Simulation summary

formula & symmetry & case & theory & remark & result \\
\hline
CdTi & P4/nmm & - & WC & doubtful & Fermi velocity averaged over the Fermi surface 3.592 10⁵ m/s \\
CoCu3 & Cmmm & with the lattice vectors of Fe3Co & DFT (LDA) & - & Fermi velocity averaged over the Fermi surface 3.791 10⁵ m/s; spin polarization ratio near the Fermi energy -49.50 %; maximum site-projected spin moment 1.360 Bohr magnetons \\
Se & C2/m & - & DFT (PBE) & - & Fermi velocity averaged over the Fermi surface 5.734 10⁵ m/s \\
CuAu-I-type MnPt & - & input structure: Cmmm, pressure: 10 GPa & LAK & doubtful & Fermi velocity averaged over the Fermi surface 9.489 10⁵ m/s \\
SnAg & Pm-3m & - & DFT (r2SCAN) & doubtful & Fermi velocity averaged over the Fermi surface 12.81 10⁵ m/s \\
InNaSe & P4/mmm & - & optB86b-vdW & - & Fermi velocity averaged over the Fermi surface 6.463 10⁵ m/s \\
Gd2SeP & R-3m & +0.5% biaxial strain parallel to (0001) & DFT (r2SCAN) & - & Fermi velocity averaged over the Fermi surface 6.224 10⁵ m/s; maximum site-projected spin moment 6.809 Bohr magnetons \\
body-centered cubic Ag & - & - & AM05 & - & Fermi velocity averaged over the Fermi surface 13.93 10⁵ m/s \\
MoZrN2 & P-6m2 & -1% biaxial strain parallel to (10-10) & DFT (PBE) & doubtful & Fermi velocity averaged over the Fermi surface 2.500 10⁵ m/s \\
Sb & Pm-3m & at 8 GPa & r2SCAN+D3(BJ) & - & Fermi velocity averaged over the Fermi surface 17.31 10⁵ m/s \\
CdAg2Sn & F-43m & - & DFT (LDA) & - & Fermi velocity averaged over the Fermi surface 9.815 10⁵ m/s \\
AuAgAl & R3m & on the lattice of AuAgIn & DFT (r2SCAN) & doubtful & Fermi velocity averaged over the Fermi surface 9.713 10⁵ m/s \\
RuMgP2 & R3m & - & DFT (PBEsol) & - & Fermi velocity averaged over the Fermi surface 3.468 10⁵ m/s \\
GaBNSb & Pmm2 & at 6 GPa & SCAN & doubtful & Fermi velocity averaged over the Fermi surface 8.242 10⁵ m/s \\
HgScPd2 & Fm-3m & with the lattice vectors of Pd2AuHg & DFT (LDA) & doubtful & Fermi velocity averaged over the Fermi surface 5.920 10⁵ m/s \\
PbCdLi2 & Fm-3m & - & DFT (PBEsol) & doubtful & Fermi velocity averaged over the Fermi surface 10.60 10⁵ m/s \\
SnSiSb2 & P4/mmm & - & rSCAN & doubtful & Fermi velocity averaged over the Fermi surface 10.41 10⁵ m/s \\
CrB-type CaSi & - & - & DFT (PBE) & doubtful & Fermi velocity averaged over the Fermi surface 3.479 10⁵ m/s \\
IrCo2Ni & R-3m & on the lattice of FeCo2Ni & DFT (PBE) & - & Fermi velocity averaged over the Fermi surface 2.874 10⁵ m/s; spin polarization ratio near the Fermi energy -27.47 %; maximum site-projected spin moment 1.545 Bohr magnetons; ħω_p (directional average) 6.519 eV; basal-plane Drude plasma energy ħω_p 6.877 eV; unscreened plasma frequency along c 5.738 eV \\
BiLiCe & F-43m & - & DFT (PBE) & - & Fermi velocity averaged over the Fermi surface 0.864 10⁵ m/s; spin polarization ratio near the Fermi energy 85.38 %; maximum site-projected spin moment 1.024 Bohr magnetons \\
simple cubic Si & - & - & DFT (LDA) & doubtful & Fermi velocity averaged over the Fermi surface 13.33 10⁵ m/s \\
SnSbBr & P3m1 & - & optB88-vdW & - & Fermi velocity averaged over the Fermi surface 3.744 10⁵ m/s \\
Ni3Si & Pm-3m & - & DFT (PBE) & - & Fermi velocity averaged over the Fermi surface 1.632 10⁵ m/s \\
hcp Ir & P63/mmc & - & DFT (PBEsol) & doubtful & Fermi velocity averaged over the Fermi surface 5.161 10⁵ m/s \\